DFT results

Crystal & Space group & Case & Theory & Remark & Result \\
\hline
Sc5CCl8 & C2/m & S substituting for Cl (site 2 of 4), 1 in 16 & r²SCAN & - & energy of substitution 0.36 eV \\
tetragonal Ni2FeNb & I4/mmm, #139 & - & PBEsol+SOC & - & magnetization M 0.43 μB/atom \\
TiMo2NbTe8 & Pmm2 & - & r2SCAN+rVV10 & - & formation energy from the elements -0.43 eV/atom \\
monoclinic Ti8C4O3 & C2/m, #12 & silicon-on-carbon substitution (site 3 of 3), substitution level 1/8 & r²SCAN & - & lattice parameter a 8.695 Å; lattice parameter b 8.746 Å; c-axis length 6.137 Å; average distance from the impurity site to the 6 nearest atoms 2.327 Å; atomic volume change ΔΩ/Ω0 4.800 % \\
tetragonal NiFe2W & P4/mmm, #123 & cobalt-on-iron substitution, substitution level 1/16 & r2SCAN+rVV10 & doubtful & density of electronic states g(E) within roughly 0.4 eV on either side of the Fermi level 0.647 states/eV per atom; spin polarization around the Fermi energy -15.42 %; total magnetic moment per cell 14.98 Bohr magnetons; maximum local spin moment 1.941 Bohr magnetons \\
monoclinic Nb5Te & C2/m, #12 & iodine-on-tellurium substitution, substitution level 1/4 & mBEEF & doubtful: it includes the strain energy of another functional's geometry & energy of substitution 2.08 eV \\
Nb2Co3Ir3 & Fmmm & - & BEEF-vdW & - & formation energy from the elements -0.37 eV/atom \\
rhombohedral AuPt3Sb8 & R-3, #148 & - & r2SCAN+SOC & - & density of electronic states g(E) within roughly 0.4 eV on either side of the Fermi level 0.296 states/eV per atom \\
trigonal Bi2PbO6 & P-31m, #162 & - & r²SCAN & - & crystallographic density Dx 8.277 g/cm3; average nearest-neighbor distance 2.173 Å; lattice parameter a 5.623 Å; c-axis length 5.283 Å; average bond length from Bi to its 6 closest atoms 2.125 Å \\
GaPtSi & - & (101)-cut slab, approximately 10 Å thick, indexed in the ordered unit cell, with In on the outermost Ga sites & r²SCAN & doubtful & density of electronic states g(E) within roughly 0.2 eV on either side of the Fermi level 0.434 states/eV per atom \\
monoclinic PdNi3Ge4 & Cc, #9 & - & r²SCAN & - & V/N 14.1 A^3/atom \\
cubic Zn6W & Fm-3m, #225 & neutral antisite zinc on the tungsten sublattice, supercell of 28 atoms & r²SCAN & - & mean outward relaxation of the nearest neighbours around the defect 0.042 Å; largest host-atom relaxation distance 0.042 Å \\
tetragonal NiRh2Ti & P4/mmm, #123 & neutral antisite nickel on the rhodium sublattice, supercell of 32 atoms & r2SCAN+rVV10 & - & density of electronic states g(E) within roughly 0.4 eV on either side of the Fermi level 0.833 states/eV per atom \\
TaVC2 & - & (100)-cut slab, roughly 13 Å in thickness, outermost V sites occupied by Nb & HSEsol & - & density of electronic states g(E) within roughly 0.2 eV on either side of the Fermi level 0.270 states/eV per atom \\
MnCo2Ge & Fm-3m & Ru substituting for Mn, 1 in 8 & PBEsol+DMFT & - & largest screened d-shell local moment in the paramagnetic phase 3.437 Bohr magnetons; largest instantaneous d-shell magnetic moment 3.611 Bohr magnetons \\
cubic Ir3Ba2O9 & I23, #197 & - & BEEF-vdW & - & density of electronic states g(E) within roughly 0.4 eV on either side of the Fermi level 0.634 states/eV per atom \\
tetragonal IrNb4Ti4 & I4/mmm, #139 & - & r2SCAN+SOC & doubtful: it includes the strain energy of another functional's geometry & formation energy from the elements -0.24 eV/atom \\
CuSn2GaO4 & C2/m & (100) surface, 5.6 Å film & mBEEF & - & EA 2.67 eV \\
monoclinic Al7Ag5Y & C2, #5 & neutral antisite aluminum on the silver sublattice (next to 4 Ag and 6 Al), supercell of 26 atoms & GGA-PBEsol & - & density of electronic states g(E) within roughly 0.4 eV on either side of the Fermi level 0.272 states/eV per atom \\
tetragonal NiFr2H4 & I4/mmm, #139 & - & GGA-PBEsol & - & V/N 23.0 A^3/atom \\
Cu5NiPt4 & - & (100)-cut slab, approximately 13 Å thick, indexed in the ordered unit cell, with Ru on the outermost Cu sites & GGA-PBEsol & - & magnetization M 0.19 μB/atom \\
monoclinic Cu2RbFrTe2 (010) surface & Cm, #8 & 8.7 Å thick film & r²SCAN & - & theoretical E_gap 1.96 eV \\
monoclinic Au2Rb4O (010) surface & C2/m, #12 & 8.7 Å thick film & HSE & - & theoretical Eg^dir 1.908 eV \\
hexagonal Ni13Ti3 & P-6m2, #187 & - & LDA & - & density of electronic states g(E) within roughly 0.4 eV on either side of the Fermi level 1.148 states/eV per atom; spin polarization around the Fermi energy -9.13 %; maximum local spin moment 0.269 Bohr magnetons \\